DFT results

At the DFT-HSE06 level, a Ga vacancy near the interface of Al2O3 on As-terminated In0.5Ga0.5As(001) (5.4 Å into the In0.5Ga0.5As from interface 2, the lower As-terminated (001) face of In0.5Ga0.5As against Al2O3, at a site bonded to 4 As) (remark: one site in one model; the defect moves or rebonds away from this site; this method missed its lab check) shows a one third of the trace of the 115In hyperfine tensor A, atom with the most spin, charge state 0 of -307.8 MHz.